Computed values

[DFT-r2SCAN] NiAs-type chromium antimonide(10-10), Sb termination above 2 Cr: specific surface energy = 1.11 J/m2
[r2SCAN+rVV10] Ba2SmInSe5(010) (Cmc2_1), Se termination above InSe: specific surface energy = 0.53 J/m2
[DFT-r2SCAN] vanadium dioxide(R), (100)-oriented surface, O termination above V: sphere-integrated magnetisation of the outermost vanadium atoms = 0.48 Bohr magnetons
[r2SCAN+rVV10 with HSE06 band edges] ordered GeSe0.875S0.125 (P-1), Se_Ge, site 2i at 0.35 0.46 0.12, in the growth that favours it most (remark: further charges may be stable): formation energy for EF in the middle of the band gap = 1.91 eV
[DD-RSH-CAM] ordered Zr0.75Ti0.25O2 (I-42m), Nb_Zr, site 4d at 0 0.5 0.25 (remark: further charges may be stable): (+/0) charge transition level above the VBM = 4.21 eV, donor ionization energy (+/0) = 1.93 eV
[r2SCAN+rVV10] ordered Sb2Se1.5S1.5(103) (P2_1/m), Se termination above S (out of SbS2), SbSe, 2 Sb, SbS (out of SbS2) and Se, from the bulk band edges: electron affinity χ = 4.39 eV
[DFT-r2SCAN] Na2Ti2Sb2O(101) (I4/mmm), a half-occupied layer of Na termination above Sb: work function = 3.57 eV
[r2SCAN+rVV10] Hg3TeS2(110) (Cc), Hg termination above S and Hg and, on the other side, Te termination above Hg and Te: average surface energy = 0.39 J/m2, isotropic part of the mean tensile surface stress = 0.2 N/m
[DFT-r2SCAN] Ni3PdSi4(100) (P2_1/m), a half-occupied layer of Si termination above Si, Ni2Pd2, Si, Si and 2 Si: work function = 4.80 eV
[r2SCAN+rVV10] ordered Ba0.8Ca0.2S(10-14) (R-3m), a half-occupied layer of CaS termination above Ba, from the bulk band edges: electron affinity χ = 2.21 eV
[DFT-HSE06] BeAl2SiN4 (I-42m), V_N: acceptor ionization energy (0/-) = 4.63 eV, (0/-) charge transition level below the CBM = 0.06 eV
[DFT-r2SCAN] Cu2VO3(PO4) (Cm), (010)-oriented surface, Cu termination above 2 O, from the bulk band edges: electron affinity χ = 6.22 eV